{"formula": "Mg2Mn2O9Ta2", "sg": "P-3c1", "xc": "r2SCAN+U", "hole mass (in the ab plane) [m_e]": 6.6, "hole mass (along c) [m_e]": 6.4}
{"formula": "Fr3(HSeO4)(SeO4)", "sg": "Cm", "xc": "r²SCAN", "hole mass (along b) [m_e]": 23}
{"formula": "C8H8Br2O2", "sg": "P2_1/c", "xc": "r2SCAN+rVV10", "hole mass (at 15° from a) [m_e]": 3.4, "hole mass (at 15° from the normal to the ab plane) [m_e]": 10, "hole mass (along b) [m_e]": 11}
{"formula": "Al2O7PbSb2", "sg": "R32", "xc": "r²SCAN", "hole mass (in the ab plane) [m_e]": 1.1, "hole mass (along c) [m_e]": 0.79}
{"formula": "BaAg2O2", "sg": "I41/amd", "xc": "r²SCAN", "hole mass (in the ab plane) [m_e]": 1.2, "hole mass (along c) [m_e]": 3.4}
{"formula": "ludwigite B2Ni5O10Sn", "xc": "r2SCAN+U", "hole mass (along b) [m_e]": 2.8, "hole mass (along c) [m_e]": 2.9, "hole mass (along a) [m_e]": 18}
{"formula": "S5SrU2", "sg": "P2_1/c", "xc": "r²SCAN", "hole mass (normal to the bc plane) [m_e]": 3.1, "hole mass (along b) [m_e]": 14, "hole mass (along c) [m_e]": 42}
{"formula": "BaNa2Sn2Sr2", "sg": "R-3m", "xc": "r²SCAN", "hole mass (in the ab plane) [m_e]": 0.84, "hole mass (along c) [m_e]": 0.90}
{"formula": "C10H10OS", "sg": "P-1", "xc": "r2SCAN+rVV10", "hole mass (at 2° from [1−10]) [m_e]": 8.4, "hole mass (normal to the ab plane) [m_e]": 16, "hole mass (at 7° from [110]) [m_e]": 41}
{"formula": "EuI8Sn3", "sg": "R-3m", "xc": "r2SCAN+rVV10", "hole mass (in the ab plane) [m_e]": 9.8}
{"formula": "NbAsO4", "sg": "Pna21", "xc": "r²SCAN", "hole mass (along a) [m_e]": 2.3, "hole mass (along b) [m_e]": 5.8, "hole mass (along c) [m_e]": 11}
{"formula": "Ag2ZnSnS4", "sg": "I-42m", "xc": "r²SCAN", "hole mass (in the ab plane) [m_e]": 0.95, "hole mass (along c) [m_e]": 0.83}